DFT results

With RPBE, we obtain for the clean RuO2(110) surface with an adsorbed Pd_5 cluster (unreacted with the surface) (remark: the same calculation in r2SCAN+rVV10 missed its lab check; the slab's magnetism may be an artefact) an E(heaped or upright) − E(flat-lying) of -0.84 eV.